When InAl3N3P (Pm, no. 6) ((001) biaxial strain, ε_∥ = -2.25%, ε_⊥ = 0) is calculated with SevenNet-0+D3(BJ) (machine-learned potential), the strain energy is 12.07 meV/atom and the average in-plane stress (σ_xx + σ_yy)/2 (tensile > 0) is -6.496 GPa.

When magnesium monoxide (P42/mnm, no. 136) (uniaxial [110] strain of -1%) is calculated with SCAN+rVV10, the strain energy is 0.872 meV/atom and the uniaxial stress σ (positive in tension) is -1.388 GPa.

When beta-beryllium monoxide (uniaxial [110] strain of +2%) is calculated with r2SCAN, the strain energy is 3.153 meV/atom and the uniaxial stress σ (positive in tension) is 7.107 GPa.

We ran r2SCAN on Zn2HfO4 (C2/m) (+0.5% biaxial strain in the (010) plane) and found that its strain energy is 0.471 meV/atom and its average in-plane stress (σ_xx + σ_yy)/2 (tensile > 0) is 1.197 GPa.

We ran PET-MAD-S 1.6 (machine-learned potential) on Sr2Ca2Bi2S (I4/mmm) (-3% uniaxial strain along [001]) and found that its strain energy is 8.619 meV/atom and its uniaxial stress σ (positive in tension) is -2.745 GPa.

When 3R beta-CuCNS (R3m) (+2% uniaxial strain along [11-20]) is calculated with MACE-MPA-0 (machine-learned potential), the strain energy is 0.524 meV/atom and the uniaxial stress σ (positive in tension) is 0.471 GPa.

When Al3PAs2 (I-4m2, no. 119) ((001) biaxial strain, ε = -1%) is calculated with PBEsol, the strain energy is 1.630 meV/atom and the average in-plane stress (σ_xx + σ_yy)/2 (tensile > 0) is -1.181 GPa.

We ran r2SCAN on Cd2SnGeP4 (I-4, no. 82) ((100) biaxial strain, ε = +3.6%) and found that its strain energy is 17.52 meV/atom and its average in-plane stress (σ_xx + σ_yy)/2 (tensile > 0) is 3.139 GPa.

We ran r2SCAN+D3(BJ)-ATM on LuCuO2 (P63/mmc, no. 194) ((10-10) biaxial strain, ε = -0.5%) and found that its strain energy is 0.674 meV/atom and its average in-plane stress (σ_xx + σ_yy)/2 (tensile > 0) is -1.508 GPa.

When BSi2As (I-42d) (+1% biaxial strain in the (100) plane) is calculated with Hartree-Fock, the strain energy is 2.783 meV/atom and the average in-plane stress (σ_xx + σ_yy)/2 (tensile > 0) is 2.616 GPa.

When HfAuAl (F-43m, no. 216) ((001) biaxial strain, ε = -0.5%) is calculated with SCAN, the strain energy is 0.717 meV/atom and the average in-plane stress (σ_xx + σ_yy)/2 (tensile > 0) is -1.121 GPa.

We ran PBEsol on ZrAl3-type Pd3In ((100) biaxial strain, ε_∥ = +2%, ε_⊥ = 0) and found that its strain energy is 13.70 meV/atom and its average in-plane stress (σ_xx + σ_yy)/2 (tensile > 0) is 6.652 GPa.

When rock-salt burnt lime (Fm-3m, no. 225) ((111) biaxial strain, ε = -1%) is calculated with AM05, the strain energy is 2.090 meV/atom and the average in-plane stress (σ_xx + σ_yy)/2 (tensile > 0) is -2.491 GPa.

We ran LDA on silicon(IV) oxide (C2, no. 5) (uniaxial strain ∥ [100]: +1.5%, transverse dimensions constant) and found that its strain energy is 0.804 meV/atom and its uniaxial stress σ (positive in tension) is 1.058 GPa.

When Cr3N2 (R-3m, no. 166) (uniaxial [1-100] strain of -2.4%) is calculated with MACE-MPA-0 (machine-learned potential), the strain energy is 4.667 meV/atom and the uniaxial stress σ (positive in tension) is -7.302 GPa.

We ran r2SCAN on Mg2Pb3S5 (R-3m, no. 166) (uniaxial [1-100] strain of +1%) and found that its strain energy is 0.495 meV/atom and its uniaxial stress σ (positive in tension) is 0.687 GPa.

We ran LDA on ScAlN2 (P4/mmm) (+2.4% biaxial strain in the (001) plane) and found that its strain energy is 16.22 meV/atom and its average in-plane stress (σ_xx + σ_yy)/2 (tensile > 0) is 10.50 GPa.

We ran SCAN on Be2SSe (P-4m2) (+2% biaxial strain in the (100) plane) and found that its strain energy is 7.240 meV/atom and its average in-plane stress (σ_xx + σ_yy)/2 (tensile > 0) is 3.875 GPa.

We ran LDA on zinc-blende CdS (F-43m) (+1% uniaxial strain along [001]) and found that its strain energy is 0.227 meV/atom and its uniaxial stress σ (positive in tension) is 0.301 GPa.

When B3As2Sb (P3m1) (-2.25% biaxial strain in the (10-10) plane) is calculated with r2SCAN, the strain energy is 16.27 meV/atom and the average in-plane stress (σ_xx + σ_yy)/2 (tensile > 0) is -7.862 GPa.

We ran Stillinger-Weber (force field) on Cd5S3Se2 (I-4m2, no. 119) (uniaxial strain ∥ [001]: +2%, transverse dimensions constant) and found that its strain energy is 3.129 meV/atom and its uniaxial stress σ (positive in tension) is 1.915 GPa.

We ran r2SCAN+D3(BJ) on tetragonal KN3 (I4/mcm) (-1% uniaxial strain along [100]) and found that its strain energy is 0.330 meV/atom and its uniaxial stress σ (positive in tension) is -0.456 GPa.

When scheelite-type barium tungsten oxide (I41/a, no. 88) (+2.4% [110]/[001] shear strain) is calculated with PBEsol, the strain energy is 0.797 meV/atom and the τ_shear is 0.644 GPa.

We ran r2SCAN on Sc2InN3 (P-3m1, no. 164) ((0001) biaxial strain, ε = -2.4%) and found that its strain energy is 21.96 meV/atom and its average in-plane stress (σ_xx + σ_yy)/2 (tensile > 0) is -12.45 GPa.